First-principles data

compound, symmetry, method, result
Si3H2(NH2)NCl6, P1, r2SCAN+D4, V/N 21.3 Å^3/atom
Al2MgN4Si, "I-4, #82", r2SCAN meta-GGA, V/N 10.5 Å^3/atom
orthorhombic perovskite CdO3Tc, -, r2SCAN meta-GGA, V/N 11.4 Å^3/atom
PReW, "Pnma, #62", r2SCAN meta-GGA, net spin moment 0.00 μB per atom